Calculated properties

Within DFT (PBE), Ca2BiTaO6 in I4/m (pressure: 5 GPa) is found to have a cell parameter a of 5.748 Å, a c-axis length of 8.416 Å, a theoretical density of 6.760 g/cm3, an average nearest-neighbor distance ⟨dNN⟩ of 2.108 Å, a shortest O nearest-neighbour distance of 1.967 Å and a largest O–ligand distance in the first coordination shell of 1.993 Å.